free-standing (101) slab of tetragonal (P42/nmc) ZrO2 with 6 cation layers, indices referred to a 3.6 × 3.6 × 5.2 Å cell, clean surfaces, 1 Mg substituting for Zr and 1 O vacancy per 45 Å² surface cell, dopants in the top cation layer by LDA on r2SCAN+rVV10 geometries (remark: not checked against measurements) → E_sol, Mg from rock-salt MgO, monoclinic ZrO2 given off 0.353 eV per Mg, vacuum-level offset of the doped film minus that of the undoped film (dopant-side face relative to the opposite face) -0.24 eV